Computed values

Task: estimate the DFT-PBEsol result for Y4AuAl3 [P4/mmm].
Answer: volume 22.7 Å³ per atom

Q: What does DFT-HSE06 give for Ba4SbI5 [C2/m]?
A: The volume is 52.3 Å³ per atom.

Task: estimate the DFT-r2SCAN result for Ta8In2SnPbC4 [Imm2].
Answer: volume 15.8 Å³ per atom

Q: What does DFT (LDA) give for Ti4C2SnPb [P2/m]?
A: The volume is 14.7 Å³ per atom.

Task: estimate the MACE-MPA-0 (machine-learned potential) result for HfTi5Zr2O2 [I4/mmm].
Answer: volume 15.8 Å³ per atom

Task: estimate the DFT-PBEsol result for Pb5SSe2Te2 [Immm].
Answer: volume 29.9 Å³ per atom

Q: What does DFT-PBEsol give for AgSnCl3 [R-3]?
A: The volume is 26.2 Å³ per atom.

Task: estimate the DFT-r2SCAN result for Sc4SbTe3 [Pmm2].
Answer: volume 25.9 Å³ per atom

Q: What does DFT-r2SCAN give for ScAu8Ag2 [C2/m]?
A: The volume is 17.6 Å³ per atom.

Q: What does DFT-PBEsol give for RaPtBr3Cl3 [Cm]?
A: The volume is 28.8 Å³ per atom.

Q: What does DFT-PBEsol give for Sc4BiSbS2 [C2/c]?
A: The volume is 21.3 Å³ per atom.

Task: estimate the PET-MAD-S 1.6 (machine-learned potential) result for Li2SnF6 (lithium hexafluorostannate) [C2/m].
Answer: volume 10.6 Å³ per atom